DFT results

With DFT-PBEsol, we obtain for HfZr3O8 in C2/m a mass density of 6.347 g/cm3, a ⟨d_NN⟩ of 2.089 Å, a lattice parameter a of 9.689 Å, a b-axis lattice constant of 6.467 Å, a unit-cell parameter c of 4.845 Å and a lattice angle β of the conventional cell of 90.05 °.
With DFT-r2SCAN, we obtain for Ca4I5Br3 in Cm a mass density of 3.692 g/cm3, a ⟨d_NN⟩ of 3.000 Å, a lattice parameter a of 14.05 Å, a b-axis lattice constant of 9.051 Å, a unit-cell parameter c of 9.779 Å and a lattice angle β of the conventional cell of 131.5 °.
With DFT-PBEsol, we obtain for AlGaIn2O6 in R3 a mass density of 6.440 g/cm3, a ⟨d_NN⟩ of 1.977 Å, a lattice parameter a of 5.236 Å, a unit-cell parameter c of 13.76 Å, a mean interatomic distance between aluminum and its 6 nearest neighbouring atoms of 1.949 Å and a mean interatomic distance between gallium and its 6 nearest neighbouring atoms of 2.035 Å.
With DFT-PBEsol, we obtain for Sb4SeS3I4 in Pm a mass density of 4.984 g/cm3, a ⟨d_NN⟩ of 2.736 Å, a lattice parameter a of 9.426 Å, a b-axis lattice constant of 4.060 Å, a unit-cell parameter c of 10.19 Å and a lattice angle β of the conventional cell of 90.81 °.
With rev-vdW-DF2, we obtain for MoS2SeTeW in P3m1 a mass density of 7.553 g/cm3, a ⟨d_NN⟩ of 2.495 Å, a lattice parameter a of 3.289 Å, a unit-cell parameter c of 12.92 Å, a mean interatomic distance between tellurium and its 3 nearest neighbouring atoms of 2.714 Å and a mean interatomic distance between sulfur and its 3 nearest neighbouring atoms of 2.426 Å.
Calculations on AsCd2PSe6 in R3 with r2SCAN+D3(BJ) yield a mass density of 5.285 g/cm3, a ⟨d_NN⟩ of 2.363 Å, a lattice parameter a of 6.563 Å, a unit-cell parameter c of 20.33 Å, a mean interatomic distance between phosphorus and its 4 nearest neighbouring atoms of 2.234 Å and a mean interatomic distance between arsenic and its 4 nearest neighbouring atoms of 2.323 Å.
Calculations on hafnium titanate in I41md with DFT-PBE yield a mass density of 6.872 g/cm3, a ⟨d_NN⟩ of 1.983 Å, a lattice parameter a of 6.731 Å, a unit-cell parameter c of 6.195 Å and a mean interatomic distance between hafnium and its 6 nearest neighbouring atoms of 2.081 Å. When HfTiO4 (Pbcn) is measured, the density is 7.21 g/cm³.
Calculations on B2BeMg2O6 in Pnn2 with DFT-PBEsol yield a mass density of 3.141 g/cm3, a ⟨d_NN⟩ of 1.537 Å, a lattice parameter a of 4.468 Å, a b-axis lattice constant of 5.185 Å, a unit-cell parameter c of 7.997 Å and a mean interatomic distance between magnesium and its 6 nearest neighbouring atoms of 2.072 Å.
Calculations on CuLi2NaSe4Ti in P-42m with DFT-PBE yield a mass density of 3.391 g/cm3, a ⟨d_NN⟩ of 2.513 Å, a lattice parameter a of 6.291 Å, a unit-cell parameter c of 5.744 Å, a mean interatomic distance between copper and its 4 nearest neighbouring atoms of 2.477 Å and a mean interatomic distance between lithium and its 4 nearest neighbouring atoms of 2.624 Å.
With DFT-PBEsol, we obtain for LuO7Sc2Ta in C2221 a mass density of 7.209 g/cm3, a ⟨d_NN⟩ of 2.022 Å, a lattice parameter a of 7.071 Å, a b-axis lattice constant of 10.03 Å, a unit-cell parameter c of 7.248 Å and a mean interatomic distance between lutetium and its 6 nearest neighbouring atoms of 2.351 Å.
With DFT-PBEsol, we obtain for Li4H8O4Br3Cl in Pm a mass density of 2.624 g/cm3, a ⟨d_NN⟩ of 1.451 Å, a lattice parameter a of 5.527 Å, a b-axis lattice constant of 7.696 Å, a unit-cell parameter c of 5.578 Å and a lattice angle β of the conventional cell of 91.06 °.
Calculations on Br2Cl3CsIPb2Rb in Pmm2 with DFT-PBEsol yield a mass density of 4.343 g/cm3, a ⟨d_NN⟩ of 3.038 Å, a lattice parameter a of 5.563 Å, a b-axis lattice constant of 6.091 Å, a unit-cell parameter c of 11.58 Å and a mean interatomic distance between cesium and its 10 nearest neighbouring atoms of 4.011 Å.
Calculations on Ta3CoW2Mo3 in R3 with DFT-PBE yield a mass density of 14.35 g/cm3, a ⟨d_NN⟩ of 2.730 Å, a lattice parameter a of 7.775 Å, a unit-cell parameter c of 8.338 Å, a mean interatomic distance between tungsten and its 8 nearest neighbouring atoms of 2.762 Å and a mean interatomic distance between cobalt and its 8 nearest neighbouring atoms of 2.751 Å.
Calculations on Al6Co2CuPt3 in Pmm2 with DFT-PBEsol yield a mass density of 9.794 g/cm3, a ⟨d_NN⟩ of 2.522 Å, a lattice parameter a of 3.182 Å, a b-axis lattice constant of 4.062 Å, a unit-cell parameter c of 12.18 Å and a mean interatomic distance between platinum and its 8 nearest neighbouring atoms of 2.611 Å.
With DFT-r2SCAN, we obtain for GeOS3Si in P1 a mass density of 2.750 g/cm3, a ⟨d_NN⟩ of 1.908 Å, a lattice parameter a of 5.293 Å, a b-axis lattice constant of 5.663 Å, a unit-cell parameter c of 5.698 Å and a mean interatomic distance between oxygen and its 2 nearest neighbouring atoms of 1.713 Å.
With DFT-PBE, we obtain for GeO12Si4Sn in C2 a mass density of 3.830 g/cm3, a ⟨d_NN⟩ of 1.666 Å, a lattice parameter a of 9.689 Å, a b-axis lattice constant of 8.788 Å, a unit-cell parameter c of 5.374 Å and a lattice angle β of the conventional cell of 110.0 °.
With DFT-r2SCAN, we obtain for AlAs3Ga2InSb in Cm a mass density of 5.081 g/cm3, a ⟨d_NN⟩ of 2.496 Å, a lattice parameter a of 13.87 Å, a b-axis lattice constant of 4.166 Å, a unit-cell parameter c of 7.212 Å and a lattice angle β of the conventional cell of 99.98 °.
With DFT-PBE, we obtain for C4GeSi5 in Cm a mass density of 3.397 g/cm3, a ⟨d_NN⟩ of 1.884 Å, a lattice parameter a of 17.54 Å, a b-axis lattice constant of 3.162 Å, a unit-cell parameter c of 4.767 Å and a lattice angle β of the conventional cell of 105.1 °.
Calculations on Al2As6B3In in Cm with DFT-r2SCAN yield a mass density of 4.724 g/cm3, a ⟨d_NN⟩ of 2.195 Å, a lattice parameter a of 6.476 Å, a b-axis lattice constant of 11.22 Å, a unit-cell parameter c of 6.656 Å and a lattice angle β of the conventional cell of 108.9 °.
With DFT-PBEsol, we obtain for AlGaInN4Sc in P2/m a mass density of 6.243 g/cm3, a ⟨d_NN⟩ of 2.134 Å, a lattice parameter a of 5.326 Å, a b-axis lattice constant of 3.087 Å, a unit-cell parameter c of 5.365 Å and a lattice angle β of the conventional cell of 109.5 °.
Calculations on Cd3Mg3S5Se in P31m with DFT-PBE yield a mass density of 3.576 g/cm3, a ⟨d_NN⟩ of 2.509 Å, a lattice parameter a of 7.191 Å, a unit-cell parameter c of 6.734 Å, a mean interatomic distance between sulfur and its 4 nearest neighbouring atoms of 2.520 Å and a mean interatomic distance between selenium and its 4 nearest neighbouring atoms of 2.636 Å.
Calculations on GeHfO8Ti2 in P3 with DFT-PBEsol yield a mass density of 2.688 g/cm3, a ⟨d_NN⟩ of 1.786 Å, a lattice parameter a of 5.914 Å, a unit-cell parameter c of 9.684 Å, a mean interatomic distance between germanium and its 4 nearest neighbouring atoms of 1.738 Å and a mean interatomic distance between hafnium and its 4 nearest neighbouring atoms of 1.924 Å.
With PBE+D3(BJ), we obtain for MoS2Se2Sn in Pm a mass density of 5.679 g/cm3, a ⟨d_NN⟩ of 2.528 Å, a lattice parameter a of 6.143 Å, a b-axis lattice constant of 3.507 Å, a unit-cell parameter c of 11.98 Å and a lattice angle β of the conventional cell of 98.34 °.
Calculations on AgCs4LiO8V2 in Cm with DFT-PBEsol yield a mass density of 4.709 g/cm3, a ⟨d_NN⟩ of 2.085 Å, a lattice parameter a of 12.37 Å, a b-axis lattice constant of 6.010 Å, a unit-cell parameter c of 8.316 Å and a lattice angle β of the conventional cell of 90.10 °.
With DFT-PBE, we obtain for CGe4PbSi3Sn in Cm a mass density of 5.317 g/cm3, a ⟨d_NN⟩ of 2.306 Å, a lattice parameter a of 20.87 Å, a b-axis lattice constant of 3.891 Å, a unit-cell parameter c of 5.677 Å and a lattice angle β of the conventional cell of 105.0 °.
Calculations on Al2As8Ga5In in Pm with DFT-PBEsol yield a mass density of 4.956 g/cm3, a ⟨d_NN⟩ of 2.461 Å, a lattice parameter a of 6.976 Å, a b-axis lattice constant of 4.036 Å, a unit-cell parameter c of 13.29 Å and a lattice angle β of the conventional cell of 90.04 °.
With DFT-PBEsol, we obtain for Ni3Te4 in C2/m a mass density of 8.311 g/cm3, a ⟨d_NN⟩ of 2.582 Å, a lattice parameter a of 12.40 Å, a b-axis lattice constant of 3.935 Å, a unit-cell parameter c of 6.667 Å and a lattice angle β of the conventional cell of 122.5 °.
With PBE+D3(BJ), we obtain for LaYI6 in R3 a mass density of 4.712 g/cm3, a ⟨d_NN⟩ of 3.040 Å, a lattice parameter a of 7.642 Å, a unit-cell parameter c of 20.68 Å, a mean interatomic distance between yttrium and its 6 nearest neighbouring atoms of 3.024 Å and a mean interatomic distance between lanthanum and its 6 nearest neighbouring atoms of 3.156 Å.
Calculations on CdSSeZn in Pm with DFT-PBEsol yield a mass density of 5.110 g/cm3, a ⟨d_NN⟩ of 2.409 Å, a lattice parameter a of 6.628 Å, a b-axis lattice constant of 4.018 Å, a unit-cell parameter c of 7.049 Å and a lattice angle β of the conventional cell of 90.57 °.
Calculations on GeMn6Sn5Y in P-6m2 with DFT-PBE yield a mass density of 8.014 g/cm3, a ⟨d_NN⟩ of 2.715 Å, a lattice parameter a of 5.424 Å, a unit-cell parameter c of 8.820 Å, a mean interatomic distance between tin and its 6 nearest neighbouring atoms of 2.757 Å and a mean interatomic distance between germanium and its 6 nearest neighbouring atoms of 2.649 Å.
With DFT-PBEsol, we obtain for Ge3C in P-4m2 a mass density of 5.667 g/cm3, a ⟨d_NN⟩ of 2.160 Å, a mean interatomic distance between germanium and its 4 nearest neighbouring atoms of 2.274 Å and a mean interatomic distance between carbon and its 4 nearest neighbouring atoms of 2.092 Å.
Calculations on CdMgO4Zn2 in Amm2 with DFT-PBEsol yield a mass density of 5.110 g/cm3, a ⟨d_NN⟩ of 1.989 Å, a lattice parameter a of 3.319 Å, a b-axis lattice constant of 7.854 Å, a unit-cell parameter c of 8.265 Å and a mean interatomic distance between magnesium and its 4 nearest neighbouring atoms of 1.999 Å.